Computed values

| compound | symmetry | system | theory | remark | result |
|---|---|---|---|---|---|
| chalcopyrite MgSiAs2 | I-42d | Pd substituting for Mg, 1 in 16 | r2SCAN+D3(BJ) | - | substitution energy 1.79 eV |
| D019 Ti3Sn | P63/mmc | (10-11) surface, 10.3 Å film | HISS | - | computed band gap 0.00 eV |
| Au5Cu3Sn8 | P3m1 | Al substituting for Sn (site 6 of 8), 1 in 24 | PET-MAD-S 1.6 (machine-learned potential) | - | substitution energy -0.03 eV |
| YSc3Al2N6 | Cm, #8 | oxygen substitutional on nitrogen (next to 1 Al and 5 Sc), 8.33% O-doped | r2SCAN | - | lattice constant a 16.20 Å; lattice constant b 3.105 Å; lattice constant c 5.499 Å; mean distance from the doped site to its 6 nearest neighbours 2.270 Å; change in volume per atom -0.118 % |
| WReSe2S2 | - | sheet | SCAN | doubtful | work function 4.31 eV |
| Ti2Co3Ge | P6_3/mmc, #194 | (10-10)-oriented surface, thickness t = 12.5 Å | HISS | doubtful: the run may have ended in a false, metastable or unconverged electronic or spin state | work function 4.37 eV |
| YAg4Al8 | C2/m, #12 | neutral aluminum vacancy (14-fold site), supercell size: 26 atoms | PBEsol | - | density of states within about 0.4 eV of the Fermi level 0.284 states/eV per atom |
| SrMoF6 | C2, #5 | - | r2SCAN | - | onset of strong absorption (10 per μm) 5.257 eV; reflectance at 589 nm 4.523 %; refractive index at 589 nm 1.540; extinction coefficient at 589 nm 0.000; refractive index at 193 nm 1.723; extinction coefficient at 193 nm 0.422 |
| Mg3RhCu2 | P-3m1, #164 | (10-10)-oriented surface, thickness t = 11.4 Å | PBEsol | - | work function 3.72 eV |
| AuGeP2 | I-42d | (110) surface, 7.8 Å film | optB88-vdW | doubtful: it includes the strain energy of another functional's geometry | surface energy 0.68 J/m² |
| Pt5NiCu4 | P4/mmm, #123 | (110)-oriented surface, thickness t = 5.8 Å | HSE06 | - | spin polarisation near the Fermi level -17.05 %; largest spin moment on one atom 1.490 μB |
| Rb2SrSn2Se4 | C2/m, #12 | - | rMS-RPBEl | - | mean electron mass 0.35 electron masses |
| Au6AgSn8 | R-3, #148 | indium substitutional on tin (6-fold site), on 1 of 16 sublattice sites | MS-PBEl | - | density of states within about 0.4 eV of the Fermi level 0.391 states/eV per atom |
| YClBr2 | C2/m | sheet, 2 layers | r2SCAN+D3(BJ) | - | computed smallest direct gap 4.559 eV |
| Ga2BN2P | Imm2, #44 | (100)-oriented surface, thickness t = 9.6 Å | HSE06 | - | ionization potential 5.87 eV |
| chalcopyrite CdGeP2 | - | cobalt substitutional on germanium, on 1 of 8 sublattice sites | optPBE-vdW | - | net spin moment of the cell 0.998 μB; largest spin moment on one atom 0.586 μB |